We ran ωB97M-V/SMD//B3LYP-D4 on the second saddle point on the aqueous Cl₂ oxidation pathway of the Ga-As bond of Ga(OH)₂(H₂O)-AsH₂, a cluster model of GaAs (3 further explicit waters, etchant at 1 mol/L, multistep oxidation; at this point: Ga-Cl forms and Ga-As breaks) and found that its Ga–As(leaving group) Wiberg bond index is 0.56, its IAO charge on the central Ga atom is 1.17 e, its IAO charge on the leaving As is 0.62 e and its Wiberg index of the developing Ga···Cl bond is 0.18.